Simulation summary

wurtzite Al₀.₇₅Sc₀.₂₅N with 8.33% Zn on the cation sublattice and 8.33% O on the anion sublattice, stress-free, one quasi-random Al32Sc12Zn4N44O4 cell, single domain by HSE06 (remark: not checked against measurements) -> elastic constant C11 314 GPa, elastic constant C12 144 GPa, elastic constant C13 126 GPa, elastic constant C33 231 GPa, elastic constant C44 100 GPa
low-density amorphous InGaZnO₄ (4.75 g/cm³), O atom (bonded to 1 In, 1 Ga and 1 Zn; to 2 In, 1 Ga and 1 Zn without the defect; 2.79 Å from the defect) at an O vacancy holding one H (charge -1; as H on metal; the missing O was bonded to 3 In; nearest metals In at 1.6 Å, In at 1.9 Å, In at 2.1 Å, Zn at 3.0 Å and Zn at 3.3 Å) by HSE06 on r2SCAN geometries (remark: such values missed their lab check; a learned potential made the glass; it may ionize in a larger cell; metals trap two of the electrons, and in HSE06 such forms are almost never as stable as charge +1) -> quadrupole coupling C_Q of ¹⁷O 4.64 MHz